Calculated properties

[SevenNet-l3i5 (machine-learned potential)] CuAuSn₈ [C222], (010) plane strained biaxially by +0.8%: energy relative to the unstrained cell = 0.447 meV/atom, mean in-plane stress, positive in tension = 0.350 GPa
[DFT (r2SCAN)] Ga₂Al₃N₅ [Imm2], shear strain of +2.25% between the [001] and [100] directions: energy relative to the unstrained cell = 3.092 meV/atom, shear stress = 4.065 GPa